Task: estimate the PBEsol+D3(BJ) result for Au$_2$CdSnS$_4$ [I-42m, #121].
Answer: mean atomic volume 23 Å³ per atom

Task: estimate the r2SCAN result for CoCu$_3$Al$_4$ [P4/mmm, #123].
Answer: mean atomic volume 13 Å³ per atom